With DFT-PBEsol, we obtain for orthorhombic Al₃P₂As (space group Imm2, no. 44) a lattice constant a of 3.923 Å, a lattice constant b of 11.76 Å, a lattice constant c of 5.540 Å, a density of 2.830 g/cm³, a mean distance to the nearest neighbour of 2.384 Å and a shortest distance between two atoms of 2.372 Å. With DFT-PBEsol, we obtain for the (10-10) surface of PtCrSb2 (space group P-3m1) (3.6 Å film) a magnetic moment of 1.03 μB/atom. Calculations on the (110) surface of beta-brass (CuZn) (d_slab = 10.3 Å) with DFT-PBE (remark: doubtful: it includes the strain energy of another functional's geometry) yield a surface energy of 1.07 J/m2. Calculations on the point defect B_{Si} in stishovite (silica) (1 of 8 replaced) with r2SCAN+D3(BJ)-ATM yield a substitution energy of 5.54 eV. With DFT (r2SCAN), we obtain for the point defect Pt_{Si}× (next to 7 Pd and 2 Pt) in orthorhombic PtPd₅Si₃ (space group Amm2, no. 38) (simulation box of 36 atoms) a mean outward shift of the defect site's first shell of neighbours of 0.129 Å and a largest shift of a host atom of 0.456 Å. Calculations on cubic zinc sulfide with DFT-PBE yield a computed widest gap near the Fermi level of 2.032 eV and a computed gap between filled and empty levels of 2.032 eV. Experiment gives ZnS (F-43m) a band gap of 3.66 eV (β). Calculations on the (10-10) surface of hexagonal CaGa₂ (space group P6₃/mmc, no. 194) (d_slab = 15.3 Å) with DFT-PBEsol yield a work function of 4.56 eV. With DFT (r2SCAN), we obtain for the (110) surface of tetragonal chromium monoboride (d_slab = 5.1 Å) a mean distance to the nearest neighbour of 1.925 Å, a distance between the film's outermost nuclei of 4.142 Å and a shortest distance between two atoms of 1.731 Å.